## gas-phase ligand exchange between MoBr4 and Si2H6 to form MoHBr3 and SiH3SiH2Br
transition-state theory with Eckart tunneling on r2SCAN-D4//ωB97X-D3(BJ) results
remark: not checked against measurements
log10 of the high-pressure-limit rate constant (cm³ molecule⁻¹ s⁻¹) at 100 °C: -27.3
log10 of the high-pressure-limit rate constant (cm³ molecule⁻¹ s⁻¹) at 200 °C: -24.4
log10 of the high-pressure-limit rate constant (cm³ molecule⁻¹ s⁻¹) at 300 °C: -22.5
log10 of the high-pressure-limit rate constant (cm³ molecule⁻¹ s⁻¹) at 400 °C: -21.2

## AlRu (Pm-3m), step running along the [1-11] direction on the (110) facet, unreconstructed, monatomic height
LDA on rescaled PBEsol geometries results
remark: the same calculation in r2SCAN+rVV10 missed its lab check
E_step per unit length (extrapolated to L → ∞ from terrace widths L = 6.1–13.4 Å): 162.2 meV/Å

## monoclinic HfO2 (P21/c), C on O's site next to interstitial H, charge 0, spin 1/2, on the O site with 3 Hf at a mean 2.08 Å, about C1 symmetry, nucleus: O with 4 Hf at 2.16 to 2.28 Å, 2.88 Å from the atom with the most spin
PBEsol on HSE06 geometries results
remark: this charge is never the stable one
¹⁷O isotropic hyperfine coupling constant: -9.03 MHz
electron–nuclear dipolar coupling constant T for ¹⁷O (A∥ = A_iso + 2T): -3.78 MHz
local spin population from Voronoi analysis: 0.026 electrons

## a-InGaZnO4 model prepared by cooling at 270 K/ps, O atom (bonded to 2 In, 1 Ga and 1 Zn at 1.86 to 2.43 Å), pristine structure from quench run 7
LAK on r2SCAN geometries results
remark: such values missed their lab check; a learned potential made the glass
¹⁷O quadrupole coupling C_Q (eQV_zz/h): -3.36 MHz